Computed values

prereaction complex for the insertion Al(CH3)2Cl(g) + SiF2(g) → Al(SiClF2)(CH3)2(g), singlet by PBE0-D3(BJ)//ωB97X-D3(BJ) (remark: not checked against measurements) → enthalpy change from the free reactants at 298 K -82.2 kJ mol⁻¹
thermal Ir ALD on Ir(211) using (MeCp)Ir(COD) followed by O2, doses: 10 Pa for 2 s then 100 Pa for 10 s, with 5 s purges, cod: 1,5-cyclooctadiene by a mean-field microkinetic model on r²SCAN+rVV10//rev-vdW-DF2 (worse than guessing on published processes) (remark: this model missed its lab check; every site acts as a step edge in the model; the precursor already loosens a ligand as it lands; the model has no sink for the precursor's carbon, so any that stays limits growth; the window has gaps; near this end, the cycles swing, perhaps falsely, and their mean is taken) → minimum ALD-window substrate temperature (50–400 °C scanned) 175 °C